Calculated properties

[rVV10+SOC] NbIr3 (space group P63/mmc, no. 194), (0001)-oriented surface, t_film = 8.9 Å: work function Φ = 5.5 eV
[r²SCAN] TaRu3, (0001)-cut slab, thickness ≈ 9 Å, Co substituted for the outermost Ru (remark: doubtful): work function Φ = 4.6 eV
[r²SCAN] Sr5AgZn4 (space group P4/mmm, no. 123), (110)-oriented surface, t_film = 10.7 Å: work function Φ = 2.7 eV
[WC] AgCuF3 (space group Pnma, no. 62), (100)-oriented surface, t_film = 5.5 Å: work function Φ = 6.2 eV
[r²SCAN] ZrTiPd (space group P4/mmm), (110) surface, 9.0 Å film: work function Φ = 3.8 eV
[HISS] LaCuIn2 (space group Cmcm, no. 63), (001)-oriented surface, t_film = 10.9 Å: work function Φ = 4.2 eV
[PBEsol] Ca2VIr3 (space group P63/mmc, no. 194), (10-10)-oriented surface, t_film = 9.5 Å: work function Φ = 3.1 eV
[HSE06] Ir3Ge (space group I4/mcm), (101) surface, 4.4 Å film: work function Φ = 5.0 eV
[HSE06] Ru3PtGeSi3 (space group P4mm, no. 99), (110)-oriented surface, t_film = 4.2 Å: work function Φ = 4.9 eV
[HSE06] Sc2RuCo (space group Fm-3m, no. 225), (110)-oriented surface, t_film = 6.6 Å: work function Φ = 4.1 eV
[WC] Zr3Rh2AuAl3 (space group P-62m, no. 189), (10-10)-oriented surface, t_film = 18.8 Å: work function Φ = 3.5 eV
[BEEF-vdW] SrNi4In2 (space group I4/mcm, no. 140), (101)-oriented surface, t_film = 13.8 Å: work function Φ = 3.8 eV
[r²SCAN] Ti2Co3Si (space group P63/mmc, no. 194), (10-10)-oriented surface, t_film = 4.1 Å: work function Φ = 4.1 eV
[PBEsol] PdCuGa, (100)-cut slab, ≈8-Å-thick layer: work function Φ = 4.6 eV
[r2SCAN+SOC] CaLaPdAu (space group F-43m, no. 216), (110)-oriented surface, t_film = 7.6 Å: work function Φ = 2.9 eV
[HSE06] Sr5Mg, (10-10)-cut slab, film thickness ca. 12 Å, Miller–Bravais indices {11-20} in the hexagonal parent, Ca substitution at the outermost Sr positions: work function Φ = 2.6 eV
[r²SCAN] Mn3Pt2Ni5 (space group Pmmm), (110) surface, 6.3 Å film: work function Φ = 4.7 eV
[MS2] ZrSn2S2Se4, As substituting for Se (site 4 of 4) in a sheet, 1 in 12 (remark: doubtful): work function Φ = 6.2 eV
[r²SCAN] NbMo3S4Se4 (space group Cm), sheet, 2 layers: work function Φ = 5.8 eV
[HSE06] Al (space group R-3m, no. 166), (10-11)-oriented surface, t_film = 12.2 Å: work function Φ = 4.0 eV [expt.: Al (Fm-3m): work function 4.1 eV (metal in Al-SiO2-Si contact)]
[r²SCAN] L10 PtHg, (110)-oriented surface, t_film = 16.8 Å: work function Φ = 4.7 eV
[optB88-vdW] BaPtZn (space group P63/mmc, no. 194), (11-20)-oriented surface, t_film = 8.8 Å: work function Φ = 2.1 eV
[GAM] Ti3NbRu4 (space group P4/mmm, no. 123), (110)-oriented surface, t_film = 10.8 Å: work function Φ = 4.3 eV
[LDA] MgZn2-type ScTc2, (10-10)-oriented surface, t_film = 13.5 Å: work function Φ = 3.4 eV
[PBEsol+D3(BJ)] BiSbTe2Se, neutral Se-on-Sb antisite (next to 1 Se and 5 Te) in a sheet, 20-atom cell (remark: doubtful): work function Φ = 5.1 eV
[HSE06] Sr3Al2SnGe (space group Imm2, no. 44), (100)-oriented surface, t_film = 6.5 Å: work function Φ = 3.1 eV
[HSE12s] Sc6PtSe2 (space group P-62m, no. 189), (10-10)-oriented surface, t_film = 6.5 Å: work function Φ = 3.2 eV
[PBEsol] Ir2ZnAl (space group Fm-3m, no. 225), (110)-oriented surface, t_film = 12.7 Å: work function Φ = 5.1 eV
[r²SCAN] RuAgCu2, (11-20)-cut slab, ≈8-Å-thick layer (remark: doubtful): work function Φ = 4.3 eV
[HSE06] Zr2WVC4, (11-20)-cut slab, ≈8-Å-thick layer: work function Φ = 3.5 eV
[BEEF-vdW] In3Se2S2 (space group C2/m, no. 12), (110)-oriented surface, t_film = 3.7 Å: work function Φ = 5.5 eV
[PBEsol] Ni3AgSn2Sb (space group Cm, no. 8), (010)-oriented surface, t_film = 8.2 Å: work function Φ = 4.6 eV